Within HSE06, Cs2SrMnI2Br4 [I4/mmm] is found to have a formation energy of -1.81 eV/atom.